## V5GeSi2 [I4/mcm]
r²SCAN results
electrons per atom (filled shells, Si 3p): 3.0
band centre from the Fermi level (filled shells, Si 3p): -4.21 eV

## γ''-NbNi3 [I4/mmm]
r²SCAN results
electrons per atom (filled shells, Nb 4d): 4.4
band centre from the Fermi level (filled shells, Nb 4d): -3.38 eV
electrons per atom (filled shells, Ni 3d): 8.8
band centre from the Fermi level (filled shells, Ni 3d): -2.25 eV

## Ra3Sc2AmO9 [P-3m1]
r²SCAN results
electrons per atom (filled shells, Sc 3d): 1.3
band centre from the valence band top (filled shells, Sc 3d): -2.34 eV
electrons per atom (filled shells, Am 6d): 1.7
band centre from the valence band top (filled shells, Am 6d): -3.62 eV
electrons per atom (filled shells, Am 5f): 5.8
band centre from the valence band top (filled shells, Am 5f): -1.96 eV

## MnFeF5·2H2O [Imma]
r2SCAN+U results
electrons per atom (filled shells, H 1s): 0.3
band centre from the valence band top (filled shells, H 1s): -7.84 eV
electrons per atom (filled shells, F 2p): 5.7
band centre from the valence band top (filled shells, F 2p): -4.38 eV

## Ac4Ir2S [R-3m]
r2SCAN+rVV10 results
electrons per atom (filled shells, S 3p): 4.6
band centre from the Fermi level (filled shells, S 3p): -3.91 eV

## tetragonal Zr2AgGe2 [P4/mbm, #127]
r²SCAN results
electrons per atom (filled shells, Zr 4d): 3.2
band centre from the Fermi level (filled shells, Zr 4d): -2.49 eV
electrons per atom (filled shells, Ag 4d): 9.7
band centre from the Fermi level (filled shells, Ag 4d): -5.55 eV
electrons per atom (filled shells, Ge 4s): 1.3
band centre from the Fermi level (filled shells, Ge 4s): -9.68 eV

## monoclinic Ti4Nb4Mo3 [C2/m, #12]
r²SCAN results
electrons per atom (filled shells, Ti 3d): 2.8
band centre from the Fermi level (filled shells, Ti 3d): -1.37 eV
electrons per atom (filled shells, Nb 4d): 4.3
band centre from the Fermi level (filled shells, Nb 4d): -1.85 eV
electrons per atom (filled shells, Mo 4d): 5.3
band centre from the Fermi level (filled shells, Mo 4d): -1.98 eV

## Cs2BaCl4 [Pbam]
r2SCAN+rVV10 results
electrons per atom (filled shells, Cs 5p): 6.0
band centre from the valence band top (filled shells, Cs 5p): -5.68 eV
electrons per atom (filled shells, Ba 5p): 6.0
band centre from the valence band top (filled shells, Ba 5p): -10.15 eV
electrons per atom (filled shells, Cl 3p): 5.8
band centre from the valence band top (filled shells, Cl 3p): -0.51 eV

## triclinic Ag5Bi2Br12 [P-1, #2]
r2SCAN+rVV10 results
electrons per atom (filled shells, Ag 4d): 9.9
band centre from the Fermi level (filled shells, Ag 4d): -2.64 eV
electrons per atom (filled shells, Bi 6s): 2.0
band centre from the Fermi level (filled shells, Bi 6s): -10.41 eV
electrons per atom (filled shells, Bi 6p): 2.0
electrons per atom (filled shells, Br 4p): 5.4

## CaZrIr4 [F-43m]
r²SCAN results
electrons per atom (filled shells, Zr 4d): 3.0
band centre from the Fermi level (filled shells, Zr 4d): -2.61 eV
electrons per atom (filled shells, Ir 5d): 8.0
band centre from the Fermi level (filled shells, Ir 5d): -3.11 eV

## tetragonal HfCu2Ga2 [I4/mmm, #139]
r²SCAN results
electrons per atom (filled shells, Hf 5d): 3.0
band centre from the Fermi level (filled shells, Hf 5d): -2.13 eV
electrons per atom (filled shells, Cu 3d): 9.7
band centre from the Fermi level (filled shells, Cu 3d): -3.42 eV
electrons per atom (filled shells, Ga 4s): 1.1
band centre from the Fermi level (filled shells, Ga 4s): -7.34 eV

## Y3Au2Ga [P4/mmm]
r²SCAN results
electrons per atom (filled shells, Ga 4p): 2.4
band centre from the Fermi level (filled shells, Ga 4p): -2.01 eV

## monoclinic KBaMnBr5 [C2/c, #15]
r2SCAN+U+rVV10 results
electrons per atom (filled shells, K 3p): 6.0
band centre from the valence band top (filled shells, K 3p): -12.13 eV
electrons per atom (filled shells, Ba 5p): 6.0
band centre from the valence band top (filled shells, Ba 5p): -11.18 eV
electrons per atom (filled shells, Mn 3d): 5.2
band centre from the valence band top (filled shells, Mn 3d): -2.75 eV

## monoclinic NHS2O4F2 [P2_1, #4]
r2SCAN+rVV10 results
electrons per atom (filled shells, N 2p): 4.3
band centre from the valence band top (filled shells, N 2p): -4.38 eV
electrons per atom (filled shells, H 1s): 0.5
band centre from the valence band top (filled shells, H 1s): -7.70 eV
electrons per atom (filled shells, S 3p): 1.4
band centre from the valence band top (filled shells, S 3p): -6.39 eV

## tetragonal Ba2NiGa7 [P-4m2, #115]
r²SCAN results
electrons per atom (filled shells, Ba 5p): 5.9
band centre from the Fermi level (filled shells, Ba 5p): -13.43 eV
electrons per atom (filled shells, Ni 3d): 8.9
band centre from the Fermi level (filled shells, Ni 3d): -1.33 eV
electrons per atom (filled shells, Ga 4s): 1.1
band centre from the Fermi level (filled shells, Ga 4s): -6.38 eV

## triclinic WNi5Ir4 [P-1, #2]
r²SCAN results
electrons per atom (filled shells, W 5d): 4.9
band centre from the Fermi level (filled shells, W 5d): -3.86 eV
electrons per atom (filled shells, Ni 3d): 8.8
band centre from the Fermi level (filled shells, Ni 3d): -2.09 eV
electrons per atom (filled shells, Ir 5d): 8.0
band centre from the Fermi level (filled shells, Ir 5d): -3.65 eV

## rhombohedral Hf2V3Cr [R-3m, #166]
r²SCAN results
electrons per atom (filled shells, Hf 5d): 3.1
band centre from the Fermi level (filled shells, Hf 5d): -1.36 eV
electrons per atom (filled shells, V 3d): 3.9
band centre from the Fermi level (filled shells, V 3d): -1.27 eV
electrons per atom (filled shells, Cr 3d): 5.1
band centre from the Fermi level (filled shells, Cr 3d): -1.55 eV

## triclinic C5H15Cl2NPW [P-1, #2]
r2SCAN+rVV10 results
electrons per atom (filled shells, C 2p): 3.3
band centre from the valence band top (filled shells, C 2p): -5.29 eV
electrons per atom (filled shells, P 3p): 2.4
band centre from the valence band top (filled shells, P 3p): -4.20 eV
electrons per atom (filled shells, Cl 3p): 5.5
band centre from the valence band top (filled shells, Cl 3p): -2.75 eV

## hexagonal Sc2PTe [P6_3/mmc, #194]
r²SCAN results
electrons per atom (filled shells, Sc 3d): 1.9
band centre from the Fermi level (filled shells, Sc 3d): -2.83 eV
electrons per atom (filled shells, P 3p): 4.1
band centre from the Fermi level (filled shells, P 3p): -3.43 eV
electrons per atom (filled shells, Te 5s): 1.7
band centre from the Fermi level (filled shells, Te 5s): -12.15 eV

## monoclinic K2PbTh2Te6 [C2/m, #12]
r2SCAN+rVV10 results
electrons per atom (filled shells, K 3p): 6.0
band centre from the valence band top (filled shells, K 3p): -13.48 eV
electrons per atom (filled shells, Pb 6s): 2.0
band centre from the valence band top (filled shells, Pb 6s): -6.88 eV
electrons per atom (filled shells, Pb 6p): 1.7
electrons per atom (filled shells, Th 6d): 2.4

## monoclinic Ca3Mg2Zn2 [C2/m, #12]
r²SCAN results
electrons per atom (filled shells, Zn 3d): 10
band centre from the Fermi level (filled shells, Zn 3d): -7.42 eV

## monoclinic TlGa(SeO4)2 [C2/m, #12]
r²SCAN results
electrons per atom (filled shells, Tl 6s): 2.0
band centre from the valence band top (filled shells, Tl 6s): -1.51 eV
electrons per atom (filled shells, Tl 6p): 0.4
band centre from the valence band top (filled shells, Tl 6p): -2.55 eV
electrons per atom (filled shells, Ga 4s): 0.5
band centre from the valence band top (filled shells, Ga 4s): -7.38 eV

## orthorhombic Ti5VGa6 [Immm, #71]
r²SCAN results
electrons per atom (filled shells, Ti 3d): 3.0
band centre from the Fermi level (filled shells, Ti 3d): -1.59 eV
electrons per atom (filled shells, V 3d): 3.9
band centre from the Fermi level (filled shells, V 3d): -1.60 eV
electrons per atom (filled shells, Ga 4s): 1.1
band centre from the Fermi level (filled shells, Ga 4s): -7.09 eV

## monoclinic RbYGeS4 [P2_1/m, #11]
r2SCAN+rVV10 results
electrons per atom (filled shells, Rb 4p): 6.0
band centre from the valence band top (filled shells, Rb 4p): -10.18 eV
electrons per atom (filled shells, Y 4d): 1.7
electrons per atom (filled shells, Ge 4s): 1.1
band centre from the valence band top (filled shells, Ge 4s): -10.06 eV
electrons per atom (filled shells, Ge 4p): 2.2